Computed values

1. RhCu3Al3 (R3m): HISS calculated band gap 0.0 eV
2. C5 Ti1 V4 (R-3m, No. 166), +2% biaxial strain parallel to (0001): GFN1-xTB (tight binding) energy relative to the unstrained cell 9.460 meV/atom, mean in-plane stress, positive in tension 7.844 GPa
3. Mg2Pd5Ag3Au2 (Cm), at 2.5 GPa: DFT-HSE06 density of states within about 0.4 eV of the Fermi level 0.248 states/eV per atom
4. Si5C2Ge3 (R3m), +6.75% shear strain between [11-20] and [1-100]: DFT-PBEsol density of states within about 0.2 eV of the Fermi level 0.177 states/eV per atom, energy relative to the unstrained cell 10.74 meV/atom, shear stress 3.198 GPa